HSE06 predicts that the (11-20) face of cesium mercury phosphide Cs4HgP2 (R-3m, rhombohedral) (film 15.3 angstroms in thickness) has an ionization potential of 2.51 eV.